Compound	Space group	System	Theory	Remark	Result
L12 TiPd3	-	-1% biaxial strain in the (001) plane	WC	-	calculated E_g 0.00 eV
AgHg2InTe4	I-42m	-	LAK	doubtful: it includes the strain energy of another functional's geometry	E_form -0.22 eV per atom
Tl2GeSeTe	P2_1/m	-	PBEsol	-	polycrystalline shear wave velocity 1.150 km s⁻¹; θ_D^el 124.1 K
BaSr3SSe3	Pmmm	-	HSE06+BSE	-	real part of the complex refractive index at 589 nm with excitonic effects 2.529
GaGe	Cm	-	r2SCAN	-	V/N 21.0 Å³/atom
MgLaCuGa	F-43m	-	r2SCAN	-	D(E) averaged from about 0.2 eV below to about 0.2 eV above E_F 0.416 states/eV per atom; ⟨v_F⟩ 6.559 10⁵ m/s; unscreened plasma energy averaged over polarisation directions 4.961 eV; direction-averaged resistivity scaling figure of merit (ρ_0λ) 14.21 10⁻¹⁶ Ω m²
BaCaW2O8	I-4	-	vdW-DF3-opt2	-	V/N 14.9 Å³/atom
Na2SrSnS4	I-42m	-	LDA+SOC	doubtful: it includes the strain energy of another functional's geometry	E_form -1.24 eV per atom